Simulation summary

Calculations on strontium iron tungstate (Sr2FeWO6) in P-1 with r2SCAN+U yield a magnitude of the Fe spin magnetic moment with spin-orbit coupling of 3.45 μB.

With r2SCAN meta-GGA, we obtain for ScCoSb in P63mc a magnitude of the Co spin magnetic moment with spin-orbit coupling of 1.13 μB.